When non-crystalline zinc aluminum oxide (Al/(Zn+Al) = 0.23) is calculated with r2SCAN (remark: a learned potential made the glass), the ε(0) is 11.655.
We ran r2SCAN on amorphous Sn78Zn17Hf5 oxide (remark: a learned potential made the glass) and found that its ε(0) is 15.614.
When non-crystalline SiBAlOx (Si:B:Al = 38:34:28) is calculated with r2SCAN (remark: a learned potential made the glass), the ε(0) is 4.287.
When non-crystalline Si-Mg-O-N (cation ratio Si:Mg = 61:39, N/(N+O) = 0.26) is calculated with r2SCAN (remark: a learned potential made the glass), the ε(0) is 7.422.